Relaxed structures from a DFT study of the reaction O-Co(iPr-amd)* + N2H4 → O-Co(NHNH2)* + HiPr-amd (co-reactant's ligand exchange; following O-H* + Co(iPr-amd)2 → O-Co(iPr-amd)* + HiPr-amd; the grafted Co is bonded to one O and one OH of the surface; iPr-amd = N,N'-diisopropylacetamidinato) on α-cristobalite SiO2(101) with 4.9 single silanols per nm²

They can include metastable forms and reference structures, such as a clean host or a free molecule. Learned potentials proposed many of the starting structures, and made any amorphous part.

A slab (C8CoH36N4O64Si32, net moment 1 μB), relaxed in r2SCAN+rVV10 with the first 40 atoms held:
145
Lattice="12.8567 0 0 -2.0524 12.6918 0 0 0 27.5" pbc="T T F"
H 7.08 2.814 6
H 3.353 5.987 6
H -0.375 9.16 6
H 8.755 12.333 6
H 1.73 0.184 6.474
H 10.859 3.357 6.474
H 7.132 6.53 6.474
H 3.405 9.703 6.474
O 5.86 1.102 7.332
O 2.133 4.275 7.332
O 11.262 7.448 7.332
O 7.535 10.621 7.332
Si 6.589 2.542 7.355
Si 2.862 5.715 7.355
Si -0.866 8.888 7.355
Si 8.264 12.061 7.355
Si 2.254 0.294 7.843
O 9.266 0.518 7.774
Si 11.383 3.467 7.843
O 5.539 3.691 7.774
Si 7.656 6.64 7.843
O 1.812 6.864 7.774
Si 3.929 9.813 7.843
O 10.942 10.037 7.774
O 0 2.816 7.898
O 9.129 5.989 7.898
O 5.402 9.162 7.898
O 1.675 12.335 7.898
Si 5.232 0.017 8.345
O 2.383 1.84 8.29
Si 1.505 3.19 8.345
O 11.512 5.013 8.29
Si 10.634 6.363 8.345
O 7.785 8.186 8.29
Si 6.907 9.536 8.345
O 4.058 11.358 8.29
O 7.806 2.577 8.414
O 4.078 5.75 8.414
O 0.351 8.923 8.414
O 9.48 12.096 8.414
Si 9.104 1.72 8.851
O 10.407 2.675 8.865
Si 5.376 4.888 8.852
O 6.677 5.848 8.866
Si 1.651 8.069 8.86
O 2.96 9.014 8.863
Si 10.781 11.239 8.856
O -0.776 12.196 8.863
O 5.266 0.688 9.799
O 1.537 3.829 9.826
O 10.653 6.991 9.831
O 6.895 10.172 9.834
O 5.184 4.284 10.34
O 8.911 1.147 10.351
O 1.455 7.543 10.378
O 10.591 10.68 10.361
Si 4.573 0.393 11.22
O 0.055 2.168 11.218
O 1.815 11.633 11.166
Si 0.864 3.573 11.263
O 9.164 5.352 11.253
Si 9.979 6.753 11.272
O 5.497 8.508 11.306
Si 6.26 9.939 11.296
O 3.514 1.577 11.524
O -0.142 4.793 11.596
O 8.981 7.976 11.609
O 5.238 11.13 11.681
Si 9.393 1.363 11.88
Si 5.635 4.471 11.883
Si 1.912 7.746 11.922
Si -1.751 10.881 11.888
O 10.859 0.746 12.128
O 7.118 3.891 12.149
O -0.277 10.292 12.104
O 5.733 6.041 12.246
O 3.379 7.103 12.156
O 5.76 0.515 12.314
O 9.514 2.93 12.255
O -1.671 12.45 12.283
Si 12.403 1.133 12.364
O 2.009 3.555 12.406
Si 8.659 4.294 12.379
O 11.132 6.746 12.407
Si 4.935 7.432 12.384
O 2.047 9.283 12.384
O 7.45 9.976 12.395
Si 1.268 10.725 12.429
Si 3.323 2.653 12.72
Si 8.771 9.111 12.747
Si 4.987 12.331 12.74
O 8.347 0.586 12.841
O 4.591 3.661 12.819
Si -0.385 5.903 12.75
O 10.053 10.088 12.842
O 0.862 6.926 12.852
O -0.244 1.852 13.818
O 1.504 11.541 13.758
O 8.881 4.963 13.854
O 5.156 8.035 13.887
H 3.196 0.882 14.058
O 3.033 1.845 14.102
H 6.075 8.23 14.119
H 0.642 1.749 14.193
H -0.407 4.235 14.234
H 9.792 4.936 14.175
O -0.706 5.15 14.162
O 8.415 8.392 14.172
O 4.562 11.759 14.204
H 8.748 7.497 14.296
H 5.054 11.081 14.741
H 3.523 9.185 14.769
H 6.284 1.711 15.007
H -0.684 12.348 14.953
Co 2.715 11.725 15.257
H 0.043 9.958 15.392
N 3.443 9.751 15.611
C 6.1 2.117 16.005
H 5.063 2.456 16.034
C -0.901 12.488 16.014
H 8.061 0.16 16.059
H 6.754 2.982 16.141
N 4.791 9.956 16.081
H -1.956 12.266 16.183
H 1.338 0.84 16.278
H 2.883 9.236 16.286
H 5.214 9.086 16.392
C -0.246 10.103 16.435
H -1.3 9.839 16.541
N 1.392 11.875 16.633
C -0.006 11.557 16.83
H 4.716 10.613 16.855
N 3.423 12.594 16.891
C 7.821 0.598 17.03
C 6.366 1.047 17.067
H 0.342 9.427 17.06
H 8.489 1.447 17.185
C 2.166 12.64 17.374
H 5.97 12.549 17.808
H -0.251 11.675 17.894
H 6.177 1.491 18.054
H 3.704 1.832 18.237
C 3.778 0.783 18.536
H 2.801 0.47 18.898
H 4.496 0.724 19.355

A slab (C8CoH36N4O64Si32, net moment 1 μB), relaxed in r2SCAN+rVV10 with the first 40 atoms held:
145
Lattice="12.8567 0 0 -2.0524 12.6918 0 0 0 27.5" pbc="T T F"
H 7.08 2.814 6
H 3.353 5.987 6
H -0.375 9.16 6
H 8.755 12.333 6
H 1.73 0.184 6.474
H 10.859 3.357 6.474
H 7.132 6.53 6.474
H 3.405 9.703 6.474
O 5.86 1.102 7.332
O 2.133 4.275 7.332
O 11.262 7.448 7.332
O 7.535 10.621 7.332
Si 6.589 2.542 7.355
Si 2.862 5.715 7.355
Si -0.866 8.888 7.355
Si 8.264 12.061 7.355
Si 2.254 0.294 7.843
O 9.266 0.518 7.774
Si 11.383 3.467 7.843
O 5.539 3.691 7.774
Si 7.656 6.64 7.843
O 1.812 6.864 7.774
Si 3.929 9.813 7.843
O 10.942 10.037 7.774
O 0 2.816 7.898
O 9.129 5.989 7.898
O 5.402 9.162 7.898
O 1.675 12.335 7.898
Si 5.232 0.017 8.345
O 2.383 1.84 8.29
Si 1.505 3.19 8.345
O 11.512 5.013 8.29
Si 10.634 6.363 8.345
O 7.785 8.186 8.29
Si 6.907 9.536 8.345
O 4.058 11.358 8.29
O 7.806 2.577 8.414
O 4.078 5.75 8.414
O 0.351 8.923 8.414
O 9.48 12.096 8.414
Si 9.106 1.721 8.849
O 10.408 2.675 8.864
Si 5.376 4.891 8.859
O 6.681 5.844 8.865
Si 1.649 8.071 8.866
O 2.961 9.013 8.861
Si 10.777 11.238 8.85
O -0.776 12.192 8.864
O 5.291 0.62 9.836
O 1.526 3.816 9.833
O 10.653 6.998 9.826
O 6.942 10.163 9.825
O 8.908 1.158 10.349
O 10.541 10.667 10.34
O 5.173 4.337 10.368
O 1.442 7.585 10.397
O 0.032 2.157 11.231
O 9.164 5.331 11.216
O 5.47 8.481 11.228
Si 6.244 9.905 11.247
O 1.736 11.635 11.223
Si 4.584 0.345 11.257
Si 0.849 3.557 11.27
Si 9.962 6.743 11.254
O 3.575 1.583 11.519
O 5.219 11.118 11.54
O -0.146 4.781 11.613
O 8.938 7.946 11.584
Si 9.36 1.371 11.887
Si 5.605 4.52 11.92
Si 11.028 10.859 11.871
Si 1.871 7.789 11.953
O 10.825 0.757 12.149
O -0.362 10.246 12.076
O 7.093 3.948 12.173
O 3.347 7.17 12.176
O 9.466 2.933 12.283
O 5.673 6.079 12.342
O -1.719 12.426 12.265
O 5.727 0.365 12.418
Si 12.375 1.118 12.371
O 2 3.513 12.409
Si 8.644 4.318 12.377
O 11.109 6.741 12.393
Si 4.901 7.496 12.395
O 7.386 9.932 12.392
O 1.963 9.32 12.456
Si 1.145 10.737 12.469
Si 3.33 2.64 12.716
Si 8.709 9.068 12.732
Si 5.03 12.216 12.715
O 8.3 0.58 12.812
O 4.574 3.672 12.844
Si -0.409 5.904 12.753
O 9.97 10.071 12.815
O 0.834 6.926 12.854
O -0.252 1.811 13.835
O 8.888 5.038 13.824
O 5.136 8.241 13.832
O 1.258 11.613 13.792
H 3.067 0.792 13.943
O 3.072 1.772 14.078
H 9.799 5.009 14.149
O 8.376 8.325 14.147
H 4.812 10.483 14.105
O 4.919 11.444 14.142
H 0.637 1.715 14.199
O -0.75 5.16 14.166
H 8.638 7.399 14.221
H 6.048 8.249 14.157
H -0.443 4.251 14.26
H -0.617 8.961 14.279
H 5.052 0.656 14.733
H -1.344 11.427 14.814
H 10.834 8.32 15.137
C -0.995 8.668 15.26
H 10.051 10.729 15.531
N 5.045 0.158 15.622
H -0.385 7.839 15.624
Co 1.819 11.273 15.587
C -1.777 11.029 15.734
H 3.962 12.593 15.789
H 3.873 1.619 16.247
C -0.943 9.851 16.223
H 4.873 10.335 16.337
N 0.421 10.296 16.421
H -1.779 11.828 16.478
N 4.671 1.129 16.644
H 4.069 8.775 16.552
C 4.538 9.607 17.079
H -1.35 9.522 17.189
H 4.303 0.562 17.405
N 2.334 10.646 17.377
C 1.195 9.964 17.45
H 5.421 9.236 17.604
H 4.474 12.233 18.002
H 0.633 7.996 18.067
C 3.561 10.262 18.053
C 0.801 8.98 18.508
C 4.195 11.471 18.734
H 3.324 9.529 18.833
H -0.139 9.291 18.969
H 1.549 8.892 19.29
H 5.102 11.181 19.269
H 3.504 11.925 19.445

A slab (C8CoH36N4O64Si32, net moment 1 μB), relaxed in r2SCAN+rVV10 with the first 40 atoms held:
145
Lattice="12.8567 0 0 -2.0524 12.6918 0 0 0 27.5" pbc="T T F"
H 7.08 2.814 6
H 3.353 5.987 6
H -0.375 9.16 6
H 8.755 12.333 6
H 1.73 0.184 6.474
H 10.859 3.357 6.474
H 7.132 6.53 6.474
H 3.405 9.703 6.474
O 5.86 1.102 7.332
O 2.133 4.275 7.332
O 11.262 7.448 7.332
O 7.535 10.621 7.332
Si 6.589 2.542 7.355
Si 2.862 5.715 7.355
Si -0.866 8.888 7.355
Si 8.264 12.061 7.355
Si 2.254 0.294 7.843
O 9.266 0.518 7.774
Si 11.383 3.467 7.843
O 5.539 3.691 7.774
Si 7.656 6.64 7.843
O 1.812 6.864 7.774
Si 3.929 9.813 7.843
O 10.942 10.037 7.774
O 0 2.816 7.898
O 9.129 5.989 7.898
O 5.402 9.162 7.898
O 1.675 12.335 7.898
Si 5.232 0.017 8.345
O 2.383 1.84 8.29
Si 1.505 3.19 8.345
O 11.512 5.013 8.29
Si 10.634 6.363 8.345
O 7.785 8.186 8.29
Si 6.907 9.536 8.345
O 4.058 11.358 8.29
O 7.806 2.577 8.414
O 4.078 5.75 8.414
O 0.351 8.923 8.414
O 9.48 12.096 8.414
Si 9.105 1.721 8.85
Si 10.776 11.238 8.85
O 10.408 2.675 8.864
Si 5.376 4.891 8.859
O 6.681 5.844 8.865
Si 1.65 8.072 8.866
O 2.961 9.013 8.861
O -0.776 12.191 8.865
O 5.3 0.625 9.834
O 1.525 3.816 9.832
O 10.655 6.995 9.827
O 6.941 10.163 9.826
O 8.908 1.156 10.35
O 10.528 10.668 10.338
O 5.172 4.334 10.367
O 1.445 7.586 10.397
O 0.035 2.151 11.229
O 9.171 5.323 11.218
O 5.486 8.466 11.226
O 1.747 11.624 11.187
Si 4.59 0.337 11.251
Si 0.85 3.552 11.269
Si 9.967 6.736 11.256
Si 6.253 9.895 11.252
O 3.576 1.57 11.517
O -0.146 4.774 11.615
O 8.943 7.938 11.59
O 5.22 11.097 11.561
Si 9.36 1.363 11.889
Si 5.606 4.509 11.919
Si 11.027 10.855 11.866
Si 1.875 7.791 11.953
O -0.362 10.24 12.044
O 10.826 0.752 12.15
O 7.095 3.942 12.169
O 3.352 7.179 12.18
O 9.465 2.925 12.29
O 5.67 6.066 12.348
O -1.719 12.419 12.268
O 5.727 0.347 12.418
Si 12.377 1.113 12.372
O 2.004 3.509 12.404
Si 8.646 4.311 12.377
O 11.115 6.736 12.395
Si 4.909 7.489 12.394
O 7.397 9.924 12.394
Si 1.141 10.74 12.436
O 1.959 9.323 12.455
Si 3.329 2.629 12.712
Si 8.72 9.06 12.738
Si 5.03 12.202 12.728
O 8.3 0.569 12.813
O 4.578 3.656 12.842
Si -0.403 5.899 12.754
O 9.982 10.062 12.822
O 0.841 6.921 12.852
O 1.236 11.645 13.742
O -0.247 1.807 13.834
O 8.886 5.033 13.825
O 5.157 8.235 13.83
H 3.056 0.782 13.928
O 3.06 1.762 14.071
H 6.072 8.233 14.149
H 4.839 10.482 14.141
H 0.647 1.717 14.19
H 9.796 5 14.153
O -0.738 5.157 14.17
H 8.651 7.393 14.228
O 8.388 8.319 14.155
O 4.917 11.446 14.166
H -0.434 4.247 14.261
H -0.577 8.922 14.283
H 5.033 0.761 14.73
H -1.311 11.351 14.892
H 10.934 8.239 15.201
C -0.895 8.601 15.276
Co 1.872 11.29 15.502
N 5.045 0.211 15.587
H -0.254 7.774 15.586
H 10.135 10.606 15.662
H 3.968 12.657 15.736
C -1.693 10.931 15.825
H 4.183 8.804 16.19
H 3.836 1.593 16.312
C -0.81 9.767 16.257
N 0.555 10.24 16.381
H -1.685 11.72 16.579
N 4.66 1.113 16.666
H -1.152 9.419 17.242
N 2.506 10.643 17.215
H 4.498 11.046 17.218
C 4.323 8.934 17.265
C 1.408 9.898 17.341
H 4.324 0.489 17.398
H 5.385 8.81 17.489
C 3.84 10.316 17.705
H 3.782 8.134 17.772
H 0.692 7.966 17.919
C 1.116 8.859 18.38
H 2.003 8.582 18.939
H 0.376 9.244 19.086
C 3.994 10.542 19.209
H 5.042 10.44 19.498
H 3.659 11.544 19.481
H 3.417 9.824 19.794

A slab (C8CoH36N4O64Si32, net moment 3 μB), relaxed in r2SCAN+rVV10 with the first 40 atoms held:
145
Lattice="12.8567 0 0 -2.0524 12.6918 0 0 0 27.5" pbc="T T F"
H 7.08 2.814 6
H 3.353 5.987 6
H -0.375 9.16 6
H 8.755 12.333 6
H 1.73 0.184 6.474
H 10.859 3.357 6.474
H 7.132 6.53 6.474
H 3.405 9.703 6.474
O 5.86 1.102 7.332
O 2.133 4.275 7.332
O 11.262 7.448 7.332
O 7.535 10.621 7.332
Si 6.589 2.542 7.355
Si 2.862 5.715 7.355
Si -0.866 8.888 7.355
Si 8.264 12.061 7.355
Si 2.254 0.294 7.843
O 9.266 0.518 7.774
Si 11.383 3.467 7.843
O 5.539 3.691 7.774
Si 7.656 6.64 7.843
O 1.812 6.864 7.774
Si 3.929 9.813 7.843
O 10.942 10.037 7.774
O 0 2.816 7.898
O 9.129 5.989 7.898
O 5.402 9.162 7.898
O 1.675 12.335 7.898
Si 5.232 0.017 8.345
O 2.383 1.84 8.29
Si 1.505 3.19 8.345
O 11.512 5.013 8.29
Si 10.634 6.363 8.345
O 7.785 8.186 8.29
Si 6.907 9.536 8.345
O 4.058 11.358 8.29
O 7.806 2.577 8.414
O 4.078 5.75 8.414
O 0.351 8.923 8.414
O 9.48 12.096 8.414
Si 9.111 1.723 8.845
Si 10.774 11.236 8.85
O 10.407 2.683 8.863
Si 5.378 4.892 8.853
O 6.679 5.85 8.863
Si 1.649 8.065 8.853
O 2.955 9.016 8.864
O -0.776 12.188 8.865
O 5.241 0.632 9.845
O 1.532 3.846 9.814
O 10.665 7.016 9.819
O 6.927 10.154 9.834
O 8.968 1.147 10.348
O 1.451 7.482 10.348
O 10.509 10.659 10.332
O 5.207 4.311 10.352
O 0.126 2.156 11.24
O 9.169 5.388 11.222
Si 4.584 0.391 11.306
Si 0.883 3.588 11.261
Si 9.986 6.784 11.256
O 5.458 8.563 11.333
Si 6.273 9.961 11.29
O 1.745 11.678 11.288
O -0.156 4.781 11.597
O 8.98 7.997 11.597
O 5.296 11.209 11.593
O 3.605 1.627 11.664
Si 11.077 10.834 11.838
Si 9.469 1.411 11.863
Si 5.681 4.535 11.885
Si 1.921 7.703 11.882
O -0.33 10.156 11.931
O 3.388 7.067 12.125
O 10.92 0.785 12.168
O 9.576 2.983 12.204
O 7.155 3.927 12.154
O 5.792 6.109 12.237
O -1.631 12.398 12.219
O 2.046 9.254 12.28
O 5.761 0.396 12.434
Si 12.49 1.102 12.376
O 2.048 3.631 12.374
Si 8.7 4.329 12.358
O 11.139 6.765 12.392
Si 4.924 7.46 12.397
O 7.443 9.986 12.41
Si 1.16 10.626 12.399
Si -0.391 5.906 12.738
Si 5.098 12.335 12.736
O 8.387 0.682 12.819
Si 3.357 2.769 12.792
O 4.64 3.764 12.85
O 0.875 6.908 12.84
Si 8.76 9.111 12.753
O 10.04 10.091 12.846
O -0.092 1.755 13.845
O 8.942 4.988 13.833
O 5.066 8.047 13.916
O 1.182 11.221 13.852
H 0.832 1.734 14.145
H 9.862 4.974 14.136
O 2.976 2.157 14.232
O -0.741 5.18 14.158
H 5.975 8.185 14.215
O 8.41 8.381 14.17
O 5.006 11.63 14.209
H -0.341 4.318 14.316
H 8.758 7.493 14.303
H 5.813 11.713 14.723
H 6.29 1.553 14.841
H 3.646 1.671 14.803
H 3.798 9.965 14.913
H 1.526 9.009 14.992
H 2.818 8.048 15.236
Co 2.053 11.726 15.417
H 4.973 3.616 15.503
N 2.274 8.803 15.648
H 6.724 3.705 15.664
N 3.108 9.986 15.666
N 4.698 0.945 15.935
C 5.951 1.705 15.87
C 5.826 3.221 16.055
H 0.555 0.081 16.269
H 3.627 9.961 16.538
H 7.998 1.56 16.572
H 7.085 0.04 16.663
H -0.607 10.441 16.736
C 7.021 1.122 16.791
C 3.892 0.868 17.023
N 1.08 12.485 16.982
H 5.728 3.507 17.103
C 0.778 0.357 17.302
H 0.992 1.428 17.327
H 3.49 2.848 17.693
H 6.797 1.321 17.842
C -0.386 10.743 17.764
C -0.086 12.234 17.809
H 12.746 0.17 17.909
C 3.828 1.898 18.109
H 0.469 10.159 18.107
H -1.249 10.502 18.386
H 4.813 2.068 18.541
H 3.145 1.6 18.901
H 0.121 12.513 18.852

A slab (C8CoH32N2O64Si32, net moment 3 μB), relaxed in r2SCAN+rVV10 with the first 40 atoms held:
139
Lattice="12.8567 0 0 -2.0524 12.6918 0 0 0 27.5" pbc="T T F"
H 7.08 2.814 6
H 3.353 5.987 6
H -0.375 9.16 6
H 8.755 12.333 6
H 1.73 0.184 6.474
H 10.859 3.357 6.474
H 7.132 6.53 6.474
H 3.405 9.703 6.474
O 5.86 1.102 7.332
O 2.133 4.275 7.332
O 11.262 7.448 7.332
O 7.535 10.621 7.332
Si 6.589 2.542 7.355
Si 2.862 5.715 7.355
Si -0.866 8.888 7.355
Si 8.264 12.061 7.355
Si 2.254 0.294 7.843
O 9.266 0.518 7.774
Si 11.383 3.467 7.843
O 5.539 3.691 7.774
Si 7.656 6.64 7.843
O 1.812 6.864 7.774
Si 3.929 9.813 7.843
O 10.942 10.037 7.774
O 0 2.816 7.898
O 9.129 5.989 7.898
O 5.402 9.162 7.898
O 1.675 12.335 7.898
Si 5.232 0.017 8.345
O 2.383 1.84 8.29
Si 1.505 3.19 8.345
O 11.512 5.013 8.29
Si 10.634 6.363 8.345
O 7.785 8.186 8.29
Si 6.907 9.536 8.345
O 4.058 11.358 8.29
O 7.806 2.577 8.414
O 4.078 5.75 8.414
O 0.351 8.923 8.414
O 9.48 12.096 8.414
Si 5.375 4.896 8.847
Si 1.646 8.062 8.843
Si 9.105 1.72 8.857
O 10.408 2.673 8.866
O 6.682 5.846 8.866
O 2.955 9.013 8.864
Si 10.782 11.238 8.85
O -0.776 12.197 8.863
O 5.257 0.675 9.822
O 1.52 3.819 9.832
O 10.676 6.979 9.834
O 6.952 10.151 9.841
O 5.151 4.35 10.348
O 1.415 7.435 10.308
O 10.6 10.648 10.341
O 8.915 1.162 10.368
O 1.814 11.642 11.189
Si 4.607 0.377 11.27
O 0.108 2.128 11.256
Si 0.885 3.55 11.289
O 9.272 5.285 11.275
Si 10.056 6.704 11.292
O 5.551 8.441 11.253
Si 6.34 9.851 11.297
O 9.018 7.895 11.639
O 3.601 1.564 11.691
O -0.135 4.744 11.666
O 5.294 11.023 11.679
Si 1.972 7.648 11.808
Si 9.423 1.318 11.9
Si 5.684 4.5 11.864
O 3.435 6.96 11.942
Si -1.693 10.833 11.85
O 7.156 3.859 11.99
O -0.229 10.199 12.028
O 10.896 0.7 12.093
O 2.157 9.205 12.143
O -1.611 12.396 12.247
O 5.812 6.045 12.349
Si 4.935 7.403 12.324
Si 1.323 10.588 12.348
O 5.808 0.386 12.374
Si 12.444 1.068 12.371
O 9.497 2.862 12.369
O 2.056 3.546 12.4
Si 8.675 4.252 12.376
O 11.214 6.725 12.416
O 7.5 9.846 12.425
Si 5.057 12.209 12.74
O 8.401 0.473 12.843
Si 3.382 2.723 12.807
O 4.665 3.713 12.833
Si -0.298 5.896 12.8
O 0.96 6.907 12.824
Si 8.865 9.044 12.769
O 10.125 10.049 12.822
O 5.021 8.193 13.758
O 1.583 11.186 13.78
O -0.265 1.71 13.857
O 8.829 4.888 13.864
H 8.653 5.828 13.985
H 0.632 1.794 14.205
O 8.708 8.317 14.223
H 4.884 10.563 14.244
O 4.684 11.511 14.205
O 3.089 2.135 14.283
O -0.407 5.276 14.29
H 6.198 2.634 14.375
H 11.871 4.518 14.407
H 4.881 7.673 14.553
H 3.823 1.768 14.827
H 9.431 8.466 14.837
H 7.447 1.527 14.964
Co 2.698 12.011 15.006
C 6.818 2.378 15.233
H -0.691 11.958 15.164
H 7.475 3.223 15.443
H 0.467 9.79 15.875
N 5.018 0.985 16.084
C -0.887 12.159 16.22
H 1.1 0.549 16.355
C 5.973 2.031 16.446
H -1.853 11.725 16.488
N 1.517 12.111 16.643
H 5.427 2.933 16.76
C 4.015 0.623 16.921
C 0.293 10.052 16.922
C 0.239 11.566 17.066
H -0.645 9.599 17.247
H 7.442 0.692 17.273
H 2.921 2.364 17.443
H 1.104 9.634 17.521
C 6.878 1.573 17.591
H 7.588 2.357 17.859
C 3.44 1.546 17.95
H 0.06 11.81 18.123
H 6.311 1.303 18.484
H 2.731 1.035 18.598
H 4.223 1.992 18.562

A slab (CoH18N2O64Si32, net moment 1 μB), relaxed in r2SCAN+rVV10 with the first 40 atoms held:
117
Lattice="12.8567 0 0 -2.0524 12.6918 0 0 0 27.5" pbc="T T F"
H 7.08 2.814 6
H 3.353 5.987 6
H -0.375 9.16 6
H 8.755 12.333 6
H 1.73 0.184 6.474
H 10.859 3.357 6.474
H 7.132 6.53 6.474
H 3.405 9.703 6.474
O 5.86 1.102 7.332
O 2.133 4.275 7.332
O 11.262 7.448 7.332
O 7.535 10.621 7.332
Si 6.589 2.542 7.355
Si 2.862 5.715 7.355
Si -0.866 8.888 7.355
Si 8.264 12.061 7.355
Si 2.254 0.294 7.843
O 9.266 0.518 7.774
Si 11.383 3.467 7.843
O 5.539 3.691 7.774
Si 7.656 6.64 7.843
O 1.812 6.864 7.774
Si 3.929 9.813 7.843
O 10.942 10.037 7.774
O 0 2.816 7.898
O 9.129 5.989 7.898
O 5.402 9.162 7.898
O 1.675 12.335 7.898
Si 5.232 0.017 8.345
O 2.383 1.84 8.29
Si 1.505 3.19 8.345
O 11.512 5.013 8.29
Si 10.634 6.363 8.345
O 7.785 8.186 8.29
Si 6.907 9.536 8.345
O 4.058 11.358 8.29
O 7.806 2.577 8.414
O 4.078 5.75 8.414
O 0.351 8.923 8.414
O 9.48 12.096 8.414
Si 9.112 1.725 8.838
O 10.407 2.684 8.86
Si 5.375 4.888 8.852
O 6.675 5.847 8.865
Si 1.651 8.068 8.863
O 2.958 9.015 8.862
Si 10.771 11.236 8.855
O -0.777 12.186 8.864
O 1.523 3.828 9.824
O 10.671 7.018 9.816
O 6.901 10.146 9.841
O 5.31 0.607 9.855
O 8.955 1.155 10.333
O 5.173 4.273 10.333
O 10.483 10.682 10.343
O 1.469 7.536 10.383
O 1.676 11.616 11.105
Si 4.536 0.313 11.238
O 0.039 2.169 11.23
O 9.085 5.431 11.178
Si 9.954 6.795 11.234
Si 0.849 3.573 11.262
O 5.397 8.591 11.347
Si 6.244 9.977 11.301
O 3.57 1.572 11.537
O -0.154 4.792 11.597
O 8.974 8.033 11.553
O 5.334 11.262 11.636
Si 9.391 1.472 11.855
Si 5.61 4.495 11.876
Si 1.858 7.77 11.944
Si 10.986 10.875 11.871
O -0.417 10.219 12.005
O 10.82 0.817 12.207
O 9.544 3.05 12.155
O 7.102 3.944 12.151
O 5.672 6.078 12.19
Si 8.642 4.375 12.328
O 3.329 7.176 12.262
O -1.737 12.438 12.256
Si 12.386 1.145 12.391
O 2.015 3.551 12.381
O 11.084 6.74 12.388
Si 4.898 7.472 12.412
O 1.92 9.319 12.378
O 7.401 9.957 12.427
Si 1.08 10.722 12.36
O 5.595 0.211 12.513
Si 3.322 2.652 12.722
Si -0.433 5.902 12.743
O 8.236 0.837 12.774
O 4.583 3.673 12.822
Si 8.72 9.091 12.75
Si 5.103 12.341 12.829
O 0.805 6.933 12.852
O 9.969 10.104 12.871
O 1.181 11.612 13.681
O -0.194 1.841 13.84
O 8.893 5.061 13.79
O 5.233 7.994 13.932
H 3.066 0.871 14.049
O 2.996 1.847 14.094
H 9.801 4.998 14.121
H 6.183 8.082 14.119
O 8.358 8.287 14.126
Co 3.011 11.725 14.147
H 0.718 1.783 14.162
O -0.78 5.158 14.152
H 8.708 7.392 14.219
H -0.444 4.262 14.271
O 4.924 11.795 14.307
H 4.306 8.998 15.222
H 4.839 10.558 15.396
H 2.154 9.807 15.456
N 2.88 10.515 15.49
N 4.143 9.86 15.765
H 4.27 9.689 16.762

A slab (CoH18N2O64Si32, net moment 1 μB), relaxed in r2SCAN+rVV10 with the first 40 atoms held:
117
Lattice="12.8567 0 0 -2.0524 12.6918 0 0 0 27.5" pbc="T T F"
H 7.08 2.814 6
H 3.353 5.987 6
H -0.375 9.16 6
H 8.755 12.333 6
H 1.73 0.184 6.474
H 10.859 3.357 6.474
H 7.132 6.53 6.474
H 3.405 9.703 6.474
O 5.86 1.102 7.332
O 2.133 4.275 7.332
O 11.262 7.448 7.332
O 7.535 10.621 7.332
Si 6.589 2.542 7.355
Si 2.862 5.715 7.355
Si -0.866 8.888 7.355
Si 8.264 12.061 7.355
Si 2.254 0.294 7.843
O 9.266 0.518 7.774
Si 11.383 3.467 7.843
O 5.539 3.691 7.774
Si 7.656 6.64 7.843
O 1.812 6.864 7.774
Si 3.929 9.813 7.843
O 10.942 10.037 7.774
O 0 2.816 7.898
O 9.129 5.989 7.898
O 5.402 9.162 7.898
O 1.675 12.335 7.898
Si 5.232 0.017 8.345
O 2.383 1.84 8.29
Si 1.505 3.19 8.345
O 11.512 5.013 8.29
Si 10.634 6.363 8.345
O 7.785 8.186 8.29
Si 6.907 9.536 8.345
O 4.058 11.358 8.29
O 7.806 2.577 8.414
O 4.078 5.75 8.414
O 0.351 8.923 8.414
O 9.48 12.096 8.414
Si 9.107 1.722 8.847
O 10.407 2.678 8.863
Si 5.376 4.887 8.851
O 6.676 5.848 8.865
Si 1.653 8.067 8.862
O 2.957 9.019 8.861
Si 10.777 11.238 8.853
O -0.776 12.191 8.864
O 5.282 0.672 9.811
O 1.53 3.835 9.823
O 10.663 7.008 9.822
O 6.877 10.169 9.835
O 8.934 1.151 10.35
O 5.182 4.262 10.329
O 10.537 10.676 10.347
O 1.499 7.517 10.379
Si 4.566 0.413 11.229
O 0.047 2.201 11.242
O 9.127 5.406 11.222
O 1.739 11.692 11.165
Si 0.859 3.603 11.267
Si 9.965 6.792 11.252
O 5.443 8.564 11.347
Si 6.239 9.974 11.302
O 3.545 1.631 11.519
O -0.139 4.832 11.593
O 8.977 8.027 11.569
O 5.242 11.193 11.669
Si 9.406 1.423 11.873
Si 5.632 4.488 11.867
Si 1.912 7.776 11.931
Si 11.053 10.889 11.87
O -0.338 10.27 12.044
O 7.116 3.917 12.147
O 10.856 0.794 12.177
O 9.533 2.997 12.204
O 5.72 6.067 12.169
O -1.688 12.458 12.241
O 3.373 7.165 12.274
O 2.004 9.336 12.304
O 5.718 0.463 12.371
Si 12.413 1.151 12.383
O 2.012 3.594 12.403
Si 8.655 4.342 12.355
O 11.108 6.772 12.398
Si 4.947 7.456 12.424
O 7.432 10.006 12.393
Si 1.181 10.742 12.381
Si 3.324 2.693 12.722
Si -0.401 5.942 12.743
Si 8.743 9.129 12.733
O 8.323 0.698 12.833
O 4.591 3.703 12.828
Si 5.019 12.372 12.752
O 0.838 6.974 12.85
O 10.017 10.113 12.851
O 1.341 11.554 13.747
O -0.186 1.825 13.847
O 8.889 5.01 13.826
O 5.311 7.957 13.937
H 3.215 0.928 14.091
O 3.006 1.88 14.094
H 6.261 8.036 14.12
O 8.367 8.366 14.129
H 0.725 1.766 14.169
H 9.799 4.974 14.151
O -0.73 5.2 14.158
O 4.82 11.717 14.245
H -0.377 4.311 14.281
H 8.777 7.509 14.288
Co 2.598 10.915 14.92
H 5.315 12.128 14.959
H 4.539 9.493 15.232
N 3.595 9.59 15.604
H 3.74 7.602 15.726
N 3.264 8.398 16.138
H 2.273 8.281 16.288
